DFT results

r2SCAN+rVV10 run on N₂O on unpassivated, bare Ru(0001), coverage 0.99 per nm², intact (remark: at best metastable, as a reacted form is lower in r2SCAN+rVV10) finished: total Bader charge summed over the adsorbate atoms, net of nuclear charge = -1.22 e, adsorbate-induced work-function shift, Δφ = 0.34 eV
r2SCAN+rVV10 run on SiMe3(NMe2) adsorbed on Mo(110), with half a layer of O in threefold hollows (2×1), coverage 0.89 per nm², intact finished: total Bader charge summed over the adsorbate atoms, net of nuclear charge = 0.10 e, adsorbate-induced work-function shift, Δφ = -0.98 eV
rev-vdW-DF2 run on CH₃CNH on Rh(111) finished: q_Bader(ads) = -0.25 e, adsorption-induced work function change at a coverage of one adsorbate per 1.01 nm² = -0.86 eV, harmonic ν_max of the adsorbate = 3326 1/cm
r2SCAN+rVV10 run on SiCl₂/Si(100) adsorption system, bare p(2×2) substrate with buckled dimers, coverage 0.85 per nm², intact (remark: at best metastable, as a reacted form is lower in r2SCAN+rVV10) finished: total Bader charge summed over the adsorbate atoms, net of nuclear charge = -0.14 e, ΔE_vac on adsorption = 0.07 eV
r2SCAN+rVV10 run on (3-aminopropyl)triethoxysilane adsorbed on β-Si3N4(0001) with 6.0 NH2 and 6.0 NH per nm², coverage 0.67 per nm², intact finished: total Bader charge summed over the adsorbate atoms, net of nuclear charge = -0.03 e, ΔE_vac on adsorption = -0.10 eV
rev-vdW-DF2 run on SiCl2SiCl3 adsorbed on Co/Si-terminated CoSi(100) (remark: an adsorbate has partly split) finished: q_Bader(ads) = -0.24 e, adsorption-induced work function change at a coverage of one adsorbate per 1.17 nm² = 0.48 eV, harmonic ν_max of the adsorbate = 520 1/cm
r2SCAN+rVV10 run on AlMe3 adsorbed on bare amorphous Al2O3, coverage 0.90 per nm², intact (remark: one small patch, and a learned potential made the glass; at best metastable, as a reacted form is lower in r2SCAN+rVV10) finished: total Bader charge summed over the adsorbate atoms, net of nuclear charge = 0.05 e, ΔE_vac on adsorption = -0.33 eV
rev-vdW-DF2 run on Ti(N(CH3)2)2(NH) adsorbed on N/Ti-terminated TiN(100) finished: q_Bader(ads) = -0.37 e, adsorption-induced work function change at a coverage of one adsorbate per 1.07 nm² = -0.33 eV, harmonic ν_max of the adsorbate = 3441 1/cm
r2SCAN+rVV10 run on CF₂ on unpassivated, bare Cu(100), coverage 0.99 per nm², intact finished: total Bader charge summed over the adsorbate atoms, net of nuclear charge = -0.40 e, adsorbate-induced work-function shift, Δφ = 0.17 eV
rev-vdW-DF2 run on CH₃CH₂C* on Si-terminated C54-TiSi₂(111) finished: q_Bader(ads) = -1.72 e, adsorption-induced work function change at a coverage of one adsorbate per 1.36 nm² = -0.20 eV, harmonic ν_max of the adsorbate = 3006 1/cm
rev-vdW-DF2 run on BN on the Al/Ir-terminated (110) surface of IrAl finished: q_Bader(ads) = -1.14 e, adsorption-induced work function change at a coverage of one adsorbate per 1.02 nm² = 0.02 eV, harmonic ν_max of the adsorbate = 1424 1/cm
rev-vdW-DF2 run on TiHF₃ adsorbed on the Al-terminated (110) surface of γ-TiAl finished: q_Bader(ads) = -2.04 e, adsorption-induced work function change at a coverage of one adsorbate per 1.37 nm² = 0.22 eV, harmonic ν_max of the adsorbate = 1276 1/cm
rev-vdW-DF2 run on SiCl(ads) on CoSi₂(111) with Si termination finished: q_Bader(ads) = 0.12 e, adsorption-induced work function change at a coverage of one adsorbate per 1.12 nm² = 0.06 eV, harmonic ν_max of the adsorbate = 519 1/cm
r2SCAN+rVV10 run on MeOH adsorbed on bare monoclinic HfO2(-111), coverage 0.76 per nm², intact finished: total Bader charge summed over the adsorbate atoms, net of nuclear charge = -0.01 e, ΔE_vac on adsorption = -0.36 eV
rev-vdW-DF2 run on Ta(N(CH3)2) adsorbed on Al-terminated Al3Ta(110) finished: q_Bader(ads) = -0.55 e, adsorption-induced work function change at a coverage of one adsorbate per 1.4 nm² = -0.28 eV, harmonic ν_max of the adsorbate = 2999 1/cm
r2SCAN+rVV10 run on WCl5 adsorbed on a free monolayer of MoS2, coverage 0.72 per nm², intact finished: total Bader charge summed over the adsorbate atoms, net of nuclear charge = -0.02 e, ΔE_vac on adsorption = -0.12 eV, unsigned net spin moment of the adsorbate by Hirshfeld population analysis = 0.99 μ_B
r2SCAN+rVV10 run on aniline adsorbed on diamond(100)-(2×1), with one H on each dimer atom, coverage 0.99 per nm², intact finished: total Bader charge summed over the adsorbate atoms, net of nuclear charge = 0.01 e, ΔE_vac on adsorption = 0.28 eV
rev-vdW-DF2 run on C2H4 adsorbed on Ir(111) precovered with 7.8 CH per nm², 1.03 nm² cell finished: q_Bader(ads) = -0.19 e, ΔWF on adsorption = -0.09 eV, harmonic ν_max of the adsorbate = 3028 1/cm
rev-vdW-DF2 run on SiHN(C(CH₃)(NCH₃))(CH₃) adsorbed on the Co(0001) surface finished: q_Bader(ads) = 0.09 e, adsorption-induced work function change at a coverage of one adsorbate per 0.85 nm² = -1.71 eV, harmonic ν_max of the adsorbate = 3080 1/cm
rev-vdW-DF2 run on c-CH(SiI₂)CHCHCHCH adsorbed on the Si-terminated h-MoSi₂(101̄1) surface (remark: the surface itself rearranges; some starts fell apart, so it may be short-lived) finished: q_Bader(ads) = -1.32 e, adsorption-induced work function change at a coverage of one adsorbate per 1.07 nm² = -0.21 eV, harmonic ν_max of the adsorbate = 3124 1/cm
r2SCAN+rVV10 run on SiH(NMe2)3 adsorbed on bare amorphous InGaZnO4, coverage 0.86 per nm², intact (remark: one small patch, and a learned potential made the glass; at best metastable, as a reacted form is lower in r2SCAN+rVV10; a bond of the surface opens) finished: total Bader charge summed over the adsorbate atoms, net of nuclear charge = 0.39 e, ΔE_vac on adsorption = -1.21 eV
r2SCAN+rVV10 run on W(NtBu)2(NMe2)2 adsorbed on α-cristobalite SiO2(101) with 2.4 OSiMe3 and 2.4 OH per nm², coverage 0.61 per nm², intact (remark: one of several forms of this termination) finished: total Bader charge summed over the adsorbate atoms, net of nuclear charge = 0.02 e, ΔE_vac on adsorption = 0.07 eV
rev-vdW-DF2 run on Mo/N-terminated β-Mo₂N(001) with adsorbed Mo(NH)Br finished: q_Bader(ads) = -0.63 e, adsorption-induced work function change at a coverage of one adsorbate per 1.08 nm² = -0.18 eV, harmonic ν_max of the adsorbate = 3410 1/cm
r2SCAN+rVV10 run on H₂S on unpassivated NiO(100), coverage 0.73 per nm², intact (remark: no Hubbard U) finished: total Bader charge summed over the adsorbate atoms, net of nuclear charge = 0.10 e, ΔE_vac on adsorption = -0.29 eV, unsigned net spin moment of the adsorbate by Hirshfeld population analysis = 0.06 μ_B